Calculations on AgSbO3 [Fd-3m] with r2SCAN meta-GGA yield an energy separation between the two highest valence bands of 0.00 eV.
With r2SCAN meta-GGA, we obtain for La2Pd5Ag [I4/mmm] a number of electrons in occupied 5d states per La atom of 2.2, a lanthanum 5d band centre (filled states only, Fermi level at zero) of -3.23 eV, a number of electrons in occupied 4f states per La atom of 0.2, a lanthanum 4f band centre (filled states only, Fermi level at zero) of -2.85 eV, a number of electrons in occupied 4d states per Pd atom of 9.3 and a palladium 4d band centre (filled states only, Fermi level at zero) of -3.13 eV.
With r2SCAN meta-GGA, we obtain for Zr5Ru4Cu [P4/mmm, No. 123] a bare intraband plasma frequency ħω_p of 3.93 eV, a lowest of the three principal unscreened plasma energies of 2.87 eV, a ħω of the lowest plasmon of 12.51 eV, a solar absorptance α_s (opaque) of 44 %, a daylight transmission at 10 nm thickness of 23 % and a width of the hyperbolic region of 0.00 eV.
With r²SCAN+rVV10, we obtain for K3La2DyTe6 [C2/m, No. 12] an enthalpy of formation of -1.71 eV/atom.
Calculations on Ca2SnSb4 [P-4m2, No. 115] with r²SCAN+rVV10 yield a density of states at the Fermi energy of 0.31 per eV per atom.
With r2SCAN meta-GGA, we obtain for PrSn3 [Pm-3m, No. 221] a number of electrons in occupied 5d states per Pr atom of 2.4, a praseodymium 5d band centre (filled states only, Fermi level at zero) of -2.93 eV, a number of electrons in occupied 5s states per Sn atom of 1.5, a tin 5s band centre (filled states only, Fermi level at zero) of -7.13 eV, a number of electrons in occupied 5p states per Sn atom of 2.4 and a tin 5p band centre (filled states only, Fermi level at zero) of -2.98 eV.
Calculations on VNi4P2 [P42/mnm, No. 136] with r2SCAN meta-GGA yield a density of states at the Fermi energy of 0.51 per eV per atom.
With r2SCAN meta-GGA, we obtain for MgPt3In2 [P2/m, No. 10] an enthalpy of formation of -0.65 eV/atom.
Calculations on Rb2KTlF4 [P2/m, No. 10] with r2SCAN meta-GGA yield an average volume of rubidium atoms by Bader partitioning of 25.6 Å3, an average volume of potassium atoms by Bader partitioning of 20.1 Å3, an average volume of thallium atoms by Bader partitioning of 29.5 Å3 and an average volume of fluorine atoms by Bader partitioning of 17.4 Å3.
Calculations on Rb2Pu3VO12 [C2/m] with r²SCAN+U yield a magnitude of the V quadrupole coupling constant of 18.6 MHz and a highest pure quadrupole resonance frequency of vanadium of 3.98 MHz.
Calculations on ZnPdP2O7 [Imma, No. 74] with HSE06 hybrid DFT yield a calculated band-gap energy of 2.06 eV.
Calculations on Ru2HfIn [P4/mmm, No. 123] with r2SCAN meta-GGA yield a Ru-4d N(E_F) per eV per Ru atom of 0.61, a Hf-5d N(E_F) per eV per Hf atom of 0.39, an In-5s N(E_F) per eV per In atom of 0.012 and an In-5p N(E_F) per eV per In atom of 0.17.